barium silicofluoride (11-20) surface (No. 166), outermost layer 2 F, subsurface BaSiF2, from the bulk band edges by r2SCAN -> E_vac − E_CBM 0.51 eV